Hf2TlC in P63/mmc, (10-10) surface, 8.6 Å film by r2SCAN -> work function Φ 3.7 eV
Zn2Pd6B, (111)-oriented film, film thickness ~9 Å, plane indexed on the ordered lattice by r2SCAN -> work function Φ 4.7 eV
WV2HfN2(1 1 0) in P4mm, 8.7 Å thick film by MS1 -> work function Φ 3.7 eV
Ni5Si(0 1 0) in Cmmm, 10.2 Å thick film by r2SCAN (remark: doubtful) -> work function Φ 4.9 eV
Co8Ta(1 0 1) in I4/mmm, 9.6 Å thick film by r2SCAN -> work function Φ 4.5 eV
HfTiNb2Ge2 in I4mm, (100) surface, 7.6 Å film by r2SCAN -> work function Φ 4.0 eV
Hf2ZrNbN4 in R-3m, (11-20) surface, 4.7 Å film by r2SCAN+D3(BJ) -> work function Φ 3.5 eV
AlSc2Y2N5(1 0 0) in C2/m, 9.4 Å thick film by r2SCAN+SOC -> work function Φ 2.8 eV